{"formula": "amorphous InGaZnO4 of low density (4.75 g/cm³)", "case": "O atom (bonded to 2 In and 1 Ga at 1.86 to 2.13 Å), defect-free, quenched sample 8", "xc": "DFT (r2SCAN)", "remark": "such values missed their lab check; a learned potential made the glass", "¹⁷O QCC (C_Q) [MHz]": 4.83, "asymmetry parameter of the nuclear quadrupole interaction": 0.14}